First-principles data

At the r2SCAN level, Nb2Ni2In (P4/mbm) shows a shortest Ni–Ni bond length of 2.41 Å, a NN Nb–Ni separation of 2.58 Å and a NN Ni–In separation of 2.74 Å.
At the r2SCAN level, RbBS$_2$O$_8$ (P4/ncc) shows a NN S–O separation of 1.43 Å, a NN B–O separation of 1.47 Å and a NN Rb–O separation of 2.90 Å.
According to r2SCAN+U, the rubidium manganese tin oxide Rb$_2$MnSnO$_4$ (I$\bar{4}$) has a NN Sn–O separation of 1.96 Å, a NN Mn–O separation of 2.04 Å and a NN Rb–O separation of 2.83 Å.
At the r2SCAN+U+rVV10 level, the beryllium manganese iodide Be$_2$MnI$_8$ (C2/m) shows a NN Be–I separation of 2.37 Å and a NN Mn–I separation of 2.77 Å.
At the r2SCAN level, LaY2ScIn4 (R-3m) shows a NN Sc–In separation of 3.15 Å, a NN Y–In separation of 3.15 Å and a NN La–In separation of 3.30 Å.
According to r2SCAN, the Pt-Zn-Ga compound Pt$_6$Zn$_8$Ga (R$\bar{3}$) has a NN Pt–Zn separation of 2.51 Å and a NN Pt–Ga separation of 2.55 Å.
According to r2SCAN, the yttrium silver sulfide YAg$_5$S$_4$ (Immm) has a NN Ag–S separation of 2.53 Å and a NN Y–S separation of 2.76 Å.
At the r2SCAN+rVV10 level, RbKPS$_4$ (P2$_1$/m) shows a NN P–S separation of 2.00 Å, a NN K–S separation of 3.21 Å and a NN Rb–S separation of 3.27 Å.
According to r2SCAN, the barium rhodium silicide Ba$_2$Rh$_2$Si (C2/c) has a NN Rh–Si separation of 2.39 Å and a NN Ba–Rh separation of 3.25 Å.
According to r2SCAN+rVV10, PmOI (P4/nmm) has a NN Pm–O separation of 2.32 Å and a NN Pm–I separation of 3.42 Å.
According to r2SCAN, the Ta-Mn-Al compound TaMn$_5$Al$_4$ (P4/mmm) has a NN Mn–Al separation of 2.65 Å and a shortest Ta–Ta bond length of 2.79 Å.
At the r2SCAN level, the strontium indium vanadium oxide Sr$_2$InVO$_6$ (Fm$\bar{3}$m) shows a NN V–O separation of 1.87 Å, a NN In–O separation of 2.11 Å and a NN Sr–O separation of 2.82 Å.
According to r2SCAN+rVV10, SiBiP (Pc) has a NN Si–P separation of 2.25 Å and a NN Si–Bi separation of 2.72 Å.
At the r2SCAN+rVV10 level, the cesium lanthanum plutonium sulfide Cs$_4$La$_3$PuS$_8$ (R$\bar{3}$m) shows a NN Pu–S separation of 2.85 Å, a NN La–S separation of 2.90 Å and a NN Cs–S separation of 3.50 Å.
According to r2SCAN+U, Ni$_5$V(PO$_4$)$_6$ (R3) has a NN P–O separation of 1.50 Å, a NN V–O separation of 1.78 Å and a NN Ni–O separation of 1.95 Å.
At the r2SCAN level, the calcium rhodium silicide Ca$_3$Rh$_3$Si$_2$ (Pnma) shows a NN Rh–Si separation of 2.37 Å and a NN Ca–Rh separation of 2.80 Å.
At the r2SCAN level, the Mn-Ru-Sn compound MnRuSn$_4$ (I422) shows a NN Mn–Ru separation of 2.72 Å and a NN Ru–Sn separation of 2.84 Å.
According to r2SCAN, the Hf-Au-Zn compound Hf$_2$AuZn$_6$ (P$\bar{3}$m1) has a shortest Zn–Zn bond length of 2.50 Å, a NN Au–Zn separation of 2.55 Å and a NN Hf–Zn separation of 2.97 Å.
According to r2SCAN, Rb$_3$GeF$_7$ (R$\bar{3}$m) has a NN Ge–F separation of 1.80 Å and a NN Rb–F separation of 2.73 Å.
According to r2SCAN, the copper tin fluoride CuSnF$_5$ (C2/c) has a NN Cu–F separation of 1.94 Å and a NN Sn–F separation of 1.96 Å.
At the r2SCAN+rVV10 level, C4H7AgN2O3 (C2221) shows a NN N–H separation of 1.01 Å, a NN C–H separation of 1.09 Å, a NN C–O separation of 1.24 Å and a NN Ag–O separation of 2.10 Å.
At the r2SCAN+rVV10 level, Ba$_6$AuAs$_2$P (P2$_1$/c) shows a NN Ba–P separation of 3.10 Å, a NN Ba–Au separation of 3.13 Å and a NN Ba–As separation of 3.27 Å.
According to r2SCAN, the strontium protactinium fluoride SrPa$_2$F$_{11}$ (Ibam) has a NN Pa–F separation of 2.14 Å and a NN Sr–F separation of 2.50 Å.
At the r2SCAN level, the copper manganese sulfide CuMn$_2$S$_4$ (Fd$\bar{3}$m) shows a NN Cu–S separation of 2.26 Å and a NN Mn–S separation of 2.41 Å.
According to r2SCAN+rVV10, the potassium sodium thallium chloride KNaTl$_2$Cl$_4$ (P2/m) has a NN Na–Cl separation of 2.89 Å, a NN K–Cl separation of 3.03 Å and a NN Tl–Cl separation of 3.13 Å.
At the r2SCAN level, the europium copper phosphide EuCu$_6$P$_2$ (P4/mmm) shows a NN Cu–P separation of 2.28 Å, a shortest Cu–Cu bond length of 2.51 Å and a NN Eu–P separation of 3.15 Å.
At the r2SCAN level, the Mg-Cu-In compound MgCuIn$_2$ (P4mm) shows a NN Mg–Cu separation of 2.73 Å, a NN Cu–In separation of 2.79 Å and a shortest In–In bond length of 3.11 Å.
According to r2SCAN, the cesium potassium plutonium oxide CsK$_2$PuO$_5$ (Immm) has a NN Pu–O separation of 1.93 Å, a NN K–O separation of 2.71 Å and a NN Cs–O separation of 3.22 Å.
At the r2SCAN+rVV10 level, the cesium actinium neptunium selenide Cs$_2$Ac$_2$NpSe$_6$ (C2/m) shows a NN Np–Se separation of 2.85 Å, a NN Ac–Se separation of 3.10 Å and a NN Cs–Se separation of 3.63 Å.
According to r2SCAN, the calcium indium nitride Ca$_7$In$_3$N$_2$ (Cmmm) has a NN Ca–N separation of 2.32 Å, a shortest In–In bond length of 3.13 Å and a NN Ca–In separation of 3.35 Å.
According to r2SCAN, the Mg-Ga compound MgGa$_2$ (P6$_3$/mmc) has a shortest Ga–Ga bond length of 2.58 Å and a NN Mg–Ga separation of 2.82 Å.
According to r2SCAN, Ba3Pd4P4 (Pmmm) has a shortest P–P bond length of 2.31 Å, a NN Pd–P separation of 2.46 Å and a NN Ba–Pd separation of 3.28 Å.